{"compound": "BiIrBa₂N", "space_group": "#123", "method": "r²SCAN+rVV10", "n(Bi 6p) per atom summed over filled states": 4.3, "occupied Bi 6p band centre relative to EF [eV]": -1.58, "n(N 2p) per atom summed over filled states": 4.2, "occupied N 2p band centre relative to EF [eV]": -4.68}
{"compound": "SbAs2Se6", "space_group": "C2/c", "method": "r²SCAN+rVV10", "n(Sb 5s) per atom summed over filled states": 1.8, "occupied Sb 5s band centre relative to EF [eV]": -9.15, "n(Sb 5p) per atom summed over filled states": 2.5, "n(As 4s) per atom summed over filled states": 1.9, "occupied As 4s band centre relative to EF [eV]": -10.56, "n(As 4p) per atom summed over filled states": 2.8}
{"compound": "NASICON-type Na₄Fe₂P₃O₁₂", "method": "r²SCAN+U", "n(Fe 3d) per atom summed over filled states": 5.9, "occupied Fe 3d band center relative to the valence band maximum [eV]": -5.73, "n(P 3p) per atom summed over filled states": 1.1, "occupied P 3p band center relative to the valence band maximum [eV]": -6.92, "n(O 2p) per atom summed over filled states": 5.1, "occupied O 2p band center relative to the valence band maximum [eV]": -4.67}
{"compound": "Pt₆Ni₂Co", "space_group": "#69", "method": "r²SCAN", "n(Co 3d) per atom summed over filled states": 7.5, "occupied Co 3d band centre relative to EF [eV]": -2.93, "n(Ni 3d) per atom summed over filled states": 8.7, "occupied Ni 3d band centre relative to EF [eV]": -2.24, "n(Pt 5d) per atom summed over filled states": 9.0, "occupied Pt 5d band centre relative to EF [eV]": -3.50}
{"compound": "C₇H₆O₃S", "space_group": "#14", "method": "r²SCAN+rVV10", "n(C 2p) per atom summed over filled states": 2.5, "occupied C 2p band center relative to the valence band maximum [eV]": -5.54, "n(H 1s) per atom summed over filled states": 0.7, "occupied H 1s band center relative to the valence band maximum [eV]": -5.89, "n(O 2p) per atom summed over filled states": 4.3, "occupied O 2p band center relative to the valence band maximum [eV]": -4.37}
{"compound": "BaAg3In2", "space_group": "Cmcm", "method": "r²SCAN", "n(In 5p) per atom summed over filled states": 2.7, "occupied In 5p band centre relative to EF [eV]": -2.73}
{"compound": "Mg₅Eu₃Ge₅", "space_group": "#62", "method": "r²SCAN", "n(Ge 4p) per atom summed over filled states": 3.6, "occupied Ge 4p band centre relative to EF [eV]": -2.72}
{"compound": "Ga₂RuHf₆", "space_group": "#189", "method": "r²SCAN", "n(Hf 5d) per atom summed over filled states": 3.0, "occupied Hf 5d band centre relative to EF [eV]": -1.76, "n(Ru 4d) per atom summed over filled states": 7.3, "occupied Ru 4d band centre relative to EF [eV]": -2.86, "n(Ga 4s) per atom summed over filled states": 1.1, "occupied Ga 4s band centre relative to EF [eV]": -6.56}